DFT results

compound	space group	system	functional	result
tetragonal Ga3AgSc4	P4/mmm	-	r2SCAN meta-GGA	resistivity at 300 K 49.0 μΩ cm
trigonal RuNiSbO6	P-31c	calculated at 300 K	r2SCAN+U	lattice thermal conductivity 11 W/(m K); isotopically pure lattice thermal conductivity 11 W/(m K); lattice thermal conductivity in 100 nm grains 6.4 W/(m K); lattice thermal diffusivity 4.0 mm²/s; isochoric heat capacity 2.75 MJ/(m³ K); heat capacity weighted anharmonic linewidth percent of frequency 1.1
melilite-type distrontium magnesium disilicate	-	electrons as charge carriers	r2SCAN + spin-orbit coupling	Seebeck coefficient at 900 K (doping 1e+18 per cm³) -537 μV/K; Seebeck coefficient at 900 K (doping 1e+19 per cm³) -341 μV/K; Seebeck coefficient at 900 K (doping 1e+20 per cm³) -159 μV/K
triclinic TiRhF6	P-1	-	HSE06 hybrid DFT	electronic permittivity 3.00; refractive index 1.73; birefringence 0.070; reflectance below the gap 0.072; electronic polarisability 10.1 Å³ per formula unit